First-principles data

| Crystal | Symmetry | Method | Bulk elastic modulus [GPa] |
|---|---|---|---|
| AlMgSi | P4/nmm | PBEsol | 65 |
| B5CLa | P4mm | MACE-MPA-0 (machine-learned potential) | 213 |
| NbO8Ti2Zr | Imm2 | SevenNet-0 (machine-learned potential) | 189 |
| Al2Au2KY | Cm | PET-OMat-S (machine-learned potential) | 59 |